With r²SCAN+U, scaled to measurement, we obtain for monoclinic ordered Mg₀.₅Cd₀.₅Br₂ [C2/m, no. 12] a r2SCAN+U-derived photon energy of Mn(II) emission of 1.90 eV.
Calculations on olivine-type calcium thiosilicate with r²SCAN+U, scaled to measurement (remark: relaxed in a higher quartet, so perhaps too high) yield a r2SCAN+U-derived photon energy of Mn(II) emission of 1.69 eV.
With r²SCAN+U, scaled to measurement, we obtain for MgSeO3 [Pnma] a r2SCAN+U-derived photon energy of Mn(II) emission of 1.83 eV.
With r²SCAN+U, scaled to measurement, we obtain for Ca4ZrTi3Si4O20 [P-1] a r2SCAN+U-derived photon energy of Mn(II) emission of 1.89 eV.
With r²SCAN+U, scaled to measurement, we obtain for CaCO3 [P-1] a r2SCAN+U-derived photon energy of Mn(II) emission of 2.02 eV.
Calculations on defect chalcopyrite magnesium gallium selenide with r²SCAN+U, scaled to measurement yield a r2SCAN+U-derived photon energy of Mn(II) emission of 2.11 eV.
Calculations on MgZr(SO4)3 [R-3] with r²SCAN+U, scaled to measurement yield a r2SCAN+U-derived photon energy of Mn(II) emission of 2.07 eV.
Calculations on orthorhombic ZnBe₂S₃ [Fdd2, no. 43] with r²SCAN+U, scaled to measurement yield a r2SCAN+U-derived photon energy of Mn(II) emission of 2.08 eV.
Calculations on CaFe2O4-type calcium gallate with r²SCAN+U, scaled to measurement yield a r2SCAN+U-derived photon energy of Mn(II) emission of 2.23 eV.
Calculations on MgGeO3 [Pbca] with r²SCAN+U, scaled to measurement yield a r2SCAN+U-derived photon energy of Mn(II) emission of 1.83 eV.
Calculations on SrMg2Cl6 [P-31m] with r²SCAN+U, scaled to measurement yield a r2SCAN+U-derived photon energy of Mn(II) emission of 1.99 eV.
With r²SCAN+U, scaled to measurement, we obtain for cubic Mg₆HfS₈ [Fm3̄m, no. 225] a r2SCAN+U-derived photon energy of Mn(II) emission of 1.82 eV.
Calculations on rhombohedral LiMgF₃ [R3c, no. 161] with r²SCAN+U, scaled to measurement yield a r2SCAN+U-derived photon energy of Mn(II) emission of 2.04 eV.